* ZnCa$_{3}$O (Cmcm), (100) facet: r2SCAN meta-GGA E$_{vac}$ − E$_{F}$ 2.85 eV
* In$_{2}$AuY (Cmcm), (130) facet: r2SCAN meta-GGA E$_{vac}$ − E$_{F}$ 3.88 eV
* CrB-type PtHf, (110) facet: r2SCAN meta-GGA E$_{vac}$ − E$_{F}$ 4.41 eV
* CeOs2Si2 (I4/mmm), (105) surface: DFT (PBEsol) E$_{vac}$ − E$_{F}$ 3.81 eV